DFT results

SiCl3F(ads) → SiCl2F(ads) + Cl(ads) on NiSi(010) (Ni/Si termination, b < a < c) | harmonic transition-state theory on RPBE//rev-vdW-DF2 | log10 of the reverse reaction rate per site in s⁻¹ at unit coverages and 300 °C: -2.0 | reactive sticking coefficient at 300 °C (log10): -14.5
bare Mo(110), C atom (in C10H9Ni; bonded to H and 2 C, and to 3 Mo of the surface) of reacted NiCp2 (split into C10H9Ni (on Mo) and H (on Mo)), coverage 0.89 per nm² | r²SCAN on r²SCAN+rVV10 geometries (remark: other products may be lower) | Q_Bader of C (ground state): -0.39 e | final-state Bader charge of C, including the core-hole charge: -1.22 e | Bader electrons gained by the adsorbate upon core-hole creation (overestimates the charge transfer): 0.83
amorphous In-Ga-Zn oxide (In:Ga:Zn = 2:3:1), O atom (bonded to 1 In, 1 Ga and 1 Zn; 2.67 Å from the defect) at an O vacancy holding one H (charge +1; as H on metal; the missing O was bonded to 1 In, 2 Ga and 1 Zn; nearest metals Ga at 1.8 Å, Zn at 2.2 Å, In at 2.4 Å, Ga at 3.1 Å and Zn at 3.5 Å) | LAK on r²SCAN geometries (remark: such values missed their lab check; a learned potential made the glass; includes a lasting rearrangement of the glass) | ¹⁷O C_Q: 4.94 MHz
amorphous ternary oxide containing gallium and zinc in a mole ratio of 1 to 5, Zn atom (bonded to 4 O; 3.78 Å from the defect) (the lower in coupling of 2 such) at an O vacancy (charge +2; the missing O was bonded to 1 Ga and 2 Zn; nearest metals Zn at 2.0 Å, Zn at 2.7 Å, Ga at 2.7 Å, Zn at 2.8 Å and Zn at 3.0 Å) | HSE06 on r²SCAN geometries (remark: such values missed their lab check; a learned potential made the glass; includes a lasting rearrangement of the glass) | ⁶⁷Zn quadrupolar coupling constant C_Q: -36.8 MHz